Simulation summary

B hopping along Si³⁺-O-Ge(for Si³⁺) at a thick rough Si(001)/SiO2 interface, model C (across 24: Si-O-Si 147°) with charge +1 was studied in PET-MAD (a learned potential), where its ΔE of the hop equals -0.075 eV and its E_mig equals 1.43 eV.
Within HSE06 with spin–orbit coupling, wide sample 9 of the a-Ti₀.₅₀(Si,Ge)0.50/Si₀.₅Ge₀.₅ contact stack with one Si atom of the amorphous film (site 37, adjacent to 6 Ti and 1 Si) replaced by Se is found to have a ΔE_seg (bulk reference) of -2.91 eV and an electron Schottky barrier shift Δφ_Bn of -0.00139 eV.
arsenic migrating along Si⁰-Si²⁺-O (entry 21, with 2.35 Å Si-Si bond and 142° Si-O-Si angle) at the model B interface between (001) silicon and SiO₂ at a strain of +4.0% was studied in PET-MAD (a learned potential), where its ΔE of the hop equals 0.923 eV and its E_mig equals 1.24 eV.
the amorphous Ti₀.₆₂Si₀.₃₈ contact to Si with Sn substituted for Si at film site 6 (neighbours: 9 Ti, sample 2) was studied in PET-MAD (a learned potential, unrelaxed), where its ΔE_seg (bulk reference) equals 0.13 eV.
Within r2SCAN, P for Si in plane 2 (site 4, with 1 Ni, 2 Ge and 2 Si as neighbours) at a contact of amorphous Ni0.50(Si,Ge)0.50 on Si0.5Ge0.5, sample 4 is found to have an added volume ΔV from the dopant of 0.0112 Å^3, a residual energy after dopant removal of 0.00028 eV and a magnitude of the volume change remaining once the dopant is removed of 0.035 Å^3.
O adsorbed on monolayer Cu on Ru(0001) was studied in BEEF-vdW (Quantum ESPRESSO), where its oxygen adsorption energy (θ = 1/4 ML) equals -1.70 eV, its differential O adsorption energy from 1/4 to 1/2 ML equals -0.629 eV, its differential O adsorption energy from 1/2 to 1 ML equals 0.729 eV, its change in surface work function upon adsorption of 1/4 ML equals 1.06 eV and its perpendicular O vibrational frequency at 1/4 ML equals 404 1/cm.
Within OrbMol (a learned potential, on PBE0 structures), CCl(SH) insertion into H₃C-GeH₃ is found to have an activation barrier for insertion of 91.46 kJ/mol, an energy of reaction of -245.50 kJ/mol and a singlet–triplet splitting of the attacking species of 101.99 kJ/mol.
the As-for-Si substitution in layer 2 of a-Ti₀.₅₀Si₀.₅₀/Si interface sample 23 (site 4, NN: 2 Ti + 3 Si) was studied in PET-MAD (a learned potential, unrelaxed), where its ΔE_seg (bulk reference) equals -0.438 eV.
Within PET-MAD (a learned potential), oxygen adsorbed on Zr(0001) with a subsurface Nb layer is found to have an oxygen adsorption energy (θ = 1/4 ML) of -6.71 eV, a differential O adsorption energy from 1/4 to 1/2 ML of -6.72 eV, a differential O adsorption energy from 1/2 to 1 ML of -6.66 eV and a perpendicular O vibrational frequency at 1/4 ML of 458 1/cm.
Within r2SCAN (VASP, four layers), O/Cu(111) at +2.7% strain is found to have an oxygen adsorption energy (θ = 1/4 ML) of -1.84 eV, a differential O adsorption energy from 1/4 to 1/2 ML of -0.581 eV and a differential O adsorption energy from 1/2 to 1 ML of 0.842 eV.
Within r2SCAN (VASP, relaxed), the Si₀.₅Ge₀.₅/amorphous Ti₀.₅₀(Si,Ge)0.50 interface (sample 21) with Sb in place of Si at site 1 of layer 4 (neighboring atoms: 1 Ge and 3 Si) is found to have a ΔE_seg (bulk reference) of -0.432 eV, an electron Schottky barrier shift Δφ_Bn of -0.689 eV and an added volume ΔV from the dopant of 10.5 Å^3.
the O-doped Ru (10-12) GB (substitutional, tight site) was studied in PET-MAD (a learned potential), where its per-defect segregation energy equals -1.67 eV, its grain boundary energy equals -0.822 J m⁻² and its excess free volume equals 0.537 Å.
Within r2SCAN (CP2K, on a learned potential's structure), a (10-11) grain boundary in ruthenium doped interstitially with carbon at position 1 is found to have a grain boundary specific resistivity of 0.6277 fΩ m².
Within CCSD(T) at the basis limit, GaH insertion into H₃CH₂Si-PH₂ is found to have a BE of the complex of 29.35 kJ/mol, an activation barrier for insertion of 70.16 kJ/mol and an energy of reaction of -97.38 kJ/mol.
Within the mean of r2SCAN and BEEF-vdW, O/Al(111) after exposure to 10 L of O₂ at 450 K (remark: a bulk oxide is more stable) is found to have a differential adsorption energy of atomic oxygen at the coverage reached of -4.86 eV and an average oxygen chemisorption energy of -4.83 eV.
Within PET-MAD (a learned potential), a Σ17(410) grain boundary in W, second form, with B in hole 1 and B in hole 2 is found to have a per-defect segregation energy of -3.95 eV and an excess free volume of 0.367 Å.